First-principles data

Formula & Space group & Theory & Formation energy from the elements [eV atom⁻¹] \\
\hline
SnTa₄C₂As & P6̄m2, hexagonal & r2SCAN+SOC & -0.54 \\